Computed values

Formula & Space group & Functional & Result & experiment \\
\hline
Cu(NH3)5F2·NH3 & P21 & r²SCAN+rVV10 & slope of Eg versus pressure -10.4 meV/GPa; calculated change in band gap per unit volumetric strain 0.26 eV; bulk modulus 24.8 GPa & - \\
Sr2La2MgMnO8 & C2/m & r²SCAN+U & slope of Eg versus pressure 18.6 meV/GPa; calculated change in band gap per unit volumetric strain -2.63 eV; calculated direct band gap deformation potential ∂Eg,dir/∂ln V -2.65 eV; normalized volume derivative of the magnetic moment, (V/M)(dM/dV) 0.43; bulk modulus 141 GPa & - \\
C8H8FNO & Cc & r²SCAN+rVV10 & slope of Eg versus pressure -172 meV/GPa; calculated change in band gap per unit volumetric strain 2.09 eV; bulk modulus 12.1 GPa & - \\
LiAlS3O6Cl4 & Pnma & r²SCAN+rVV10 & slope of Eg versus pressure 140 meV/GPa; calculated change in band gap per unit volumetric strain -1.75 eV; calculated direct band gap deformation potential ∂Eg,dir/∂ln V -1.67 eV; bulk modulus 12.5 GPa & - \\
ZnCr2O4 & Fd-3m & r²SCAN+U & slope of Eg versus pressure 7.6 meV/GPa; calculated change in band gap per unit volumetric strain -1.51 eV; calculated direct band gap deformation potential ∂Eg,dir/∂ln V -1.51 eV; normalized volume derivative of the magnetic moment, (V/M)(dM/dV) 0.22; bulk modulus 199 GPa & bulk modulus = 183.1 GPa (spinel) \\
Nb4Co5Sb5 & I-4 & r²SCAN & slope of Eg versus pressure 5.2 meV/GPa; calculated change in band gap per unit volumetric strain -0.79 eV; calculated direct band gap deformation potential ∂Eg,dir/∂ln V -1.08 eV; bulk modulus 152 GPa & - \\
Ba2MgBiAs & Cmc21 & r²SCAN+rVV10 & slope of Eg versus pressure 55.4 meV/GPa; calculated change in band gap per unit volumetric strain -1.91 eV; calculated direct band gap deformation potential ∂Eg,dir/∂ln V -1.91 eV; bulk modulus 34.4 GPa & - \\
GeS & P3m1 & r²SCAN+rVV10 & slope of Eg versus pressure -530 meV/GPa; calculated change in band gap per unit volumetric strain 10.1 eV; calculated direct band gap deformation potential ∂Eg,dir/∂ln V 3.56 eV; bulk modulus 19.0 GPa & GeS (alpha-SnS type, Pnma): bulk modulus = 40.7 GPa \\
Cs3HSe2O8 & C2/c & r²SCAN & slope of Eg versus pressure 90.0 meV/GPa; calculated change in band gap per unit volumetric strain -1.85 eV; calculated direct band gap deformation potential ∂Eg,dir/∂ln V -1.85 eV; bulk modulus 20.6 GPa & - \\
silver orthovanadate & I-42m & r²SCAN & slope of Eg versus pressure -16.5 meV/GPa; calculated change in band gap per unit volumetric strain 1.40 eV; calculated direct band gap deformation potential ∂Eg,dir/∂ln V 1.71 eV; bulk modulus 84.9 GPa & - \\
LaMg2MnN4 & Pmn21 & r²SCAN & slope of Eg versus pressure 5.8 meV/GPa; calculated change in band gap per unit volumetric strain -0.69 eV; calculated direct band gap deformation potential ∂Eg,dir/∂ln V -1.23 eV; normalized volume derivative of the magnetic moment, (V/M)(dM/dV) 0.29; bulk modulus 120 GPa & - \\
BiCrSnO6 & P42nm & r²SCAN+U & slope of Eg versus pressure 18.9 meV/GPa; calculated change in band gap per unit volumetric strain -3.57 eV; calculated direct band gap deformation potential ∂Eg,dir/∂ln V -3.57 eV; normalized volume derivative of the magnetic moment, (V/M)(dM/dV) 0.19; bulk modulus 188 GPa & - \\